Calculated properties

Crystal, System, Functional, Remark, Result
unsupported 8-cation-layer (011) slab cleaved from ferroelectric o-ZrO2 (Pca21), "polarization along c, NH substituted for O on both surfaces, 3 per surface per 38 Å² cell", r2SCAN on r2SCAN+rVV10 geometries, "not checked against measurements; includes the effect of the field from its faces' net charge; it may have no barrier to the lower form; rough, as the bare film leaves this phase; only metastable", "substitution energy relative to the clean slab, per O replaced by NH, with NH3 as reactant and H2O as by-product (negative if exothermic) 1.318 eV"
unsupported 6-cation-layer (001) slab cleaved from ferroelectric o-HfO2 (Pca21), "polar axis [001], adsorbed species: NH2⁻ (positive face) and H⁺ (negative face), 1 each per 26 Å²", r2SCAN on r2SCAN+rVV10 geometries, "not checked against measurements; rough, as the bare film leaves this phase", "ΔE_rxn per pair of charges added to the faces (clean-slab reference, NH3 consumed, exothermic if negative) -0.136 eV"